Computed values

[DFT-PBEsol] trigonal InNiRbCl6 (P312), neutral interstitial indium, 27 atoms per supercell, pure elements as reference: formation energy = 0.54 eV
[DFT-HSE06] monoclinic Sn3Si13 (Cm), neutral missing silicon atom (site 6 of 13), Si-rich environment, 48 atoms per supercell (remark: doubtful: it includes the strain energy of another functional's geometry): formation energy = 1.79 eV
[r²SCAN+D3(BJ)+SOC] tetragonal RuLaGe3 (I4mm), neutral missing germanium atom (6-fold site), 25 atoms per supercell, pure elements as reference (remark: doubtful: it includes the strain energy of another functional's geometry): formation energy = 2.60 eV
[DFT-r2SCAN] HfNb2V3N6 (P3m1), neutral Hf-on-V antisite (site 2 of 3), 48-atom cell, from the pure elements (remark: doubtful): formation energy = -1.32 eV
[DFT-PBEsol] Y2Pt3AuAl4 (P-4m2), neutral Au interstitial, 30-atom cell, from the pure elements (remark: doubtful: a label or description may not fit the structure that was computed): formation energy = 1.43 eV
[DFT-r2SCAN] orthorhombic Co10HfLa (Pmmm), neutral interstitial lanthanum, 24 atoms per supercell, pure elements as reference: formation energy = 4.45 eV
[DFT-r2SCAN] tetragonal PdCo4Se8 (I-4m2), neutral missing selenium atom (4-fold site), 26 atoms per supercell, pure elements as reference: formation energy = 2.17 eV
[DFT-HSE06] Ga3N2P (I-4m2), neutral Ga vacancy (next to 2 N and 2 P), 30-atom cell, from the pure elements (remark: doubtful: it includes the strain energy of another functional's geometry): formation energy = 2.66 eV
[r²SCAN+D3(BJ)] monoclinic AlBa2Te4 (P2_1/m), neutral missing barium atom (9-fold site), 28 atoms per supercell, pure elements as reference (remark: doubtful: it includes the strain energy of another functional's geometry): formation energy = 6.01 eV
[DFT-HSE06] SrCa2LaRu (P4/mmm), neutral La-on-Ru antisite, 30-atom cell, from the pure elements (remark: doubtful: it includes the strain energy of another functional's geometry): formation energy = 1.85 eV
[DFT-PBEsol] rhombohedral CrTa7 (R-3m), neutral missing tantalum atom (site 1 of 3), Cr-rich environment, 32 atoms per supercell: formation energy = 3.47 eV
[rev-vdW-DF2] tetragonal Al3Zn4MgCa2 (P-4m2), neutral calcium-on-aluminum antisite (5-fold site), 30 atoms per supercell, pure elements as reference (remark: doubtful: it includes the strain energy of another functional's geometry): formation energy = 1.35 eV
[AM05] triclinic BiCuBaTe3 (P-1), neutral missing bismuth atom, 36 atoms per supercell, pure elements as reference (remark: doubtful: it includes the strain energy of another functional's geometry): formation energy = 2.26 eV
[PET-OMAD-S (machine-learned potential)] monoclinic Ge11C (C2), neutral missing germanium atom (site 3 of 6), Ge-rich environment, 24 atoms per supercell: formation energy = 0.49 eV
[DFT (LDA)] rhombohedral Al5GaInP7 (R3m), neutral missing aluminum atom (site 4 of 5), 42 atoms per supercell, pure elements as reference (remark: doubtful: it includes the strain energy of another functional's geometry): formation energy = 5.29 eV
[DFT-HSE06] orthorhombic Ga9Cu2Sc3 (Immm), neutral missing copper atom, 42 atoms per supercell, pure elements as reference (remark: doubtful: it includes the strain energy of another functional's geometry): formation energy = 0.48 eV
[DFT-PBEsol] Hf8CN7 (P2/m), neutral Hf vacancy (site 4 of 4), 32-atom cell, from the pure elements: formation energy = 4.90 eV
[DFT-PBEsol] monoclinic Al3Ru8Ti5 (P2/m), neutral missing titanium atom (next to 1 Al, 8 Ru and 5 Ti), 32 atoms per supercell, pure elements as reference: formation energy = 5.05 eV
[SevenNet-l3i5 (machine-learned potential)] orthorhombic CoTeBr (Pmmn), neutral tellurium-on-cobalt antisite, 24 atoms per supercell, pure elements as reference (remark: doubtful: it includes the strain energy of another functional's geometry): formation energy = 0.48 eV
[DFT-r2SCAN] GaIn7Se8, neutral missing indium atom (site 3 of 3) in a sheet, 32 atoms per supercell, pure elements as reference: formation energy = 2.78 eV
[r²SCAN+rVV10] hexagonal Mg14SiSb (P-6m2), neutral interstitial nitrogen atom, 32 atoms per supercell, pure elements as reference (remark: doubtful: it includes the strain energy of another functional's geometry): formation energy = -1.98 eV
[DFT (LDA)] tetragonal AlCa2O4 (I4/mmm), neutral missing oxygen atom (next to 2 Al), 35 atoms per supercell, pure elements as reference (remark: doubtful: it includes the strain energy of another functional's geometry): formation energy = 0.23 eV
[OFR2] Zr4Zn3Al (P4/mmm), neutral B interstitial, 32-atom cell, from the pure elements (remark: doubtful: it includes the strain energy of another functional's geometry): formation energy = 0.01 eV
[DFT-r2SCAN] monoclinic CaWO4 (calcium wolframate) (P2/c), neutral missing tungsten atom, 24 atoms per supercell, pure elements as reference: formation energy = 13.51 eV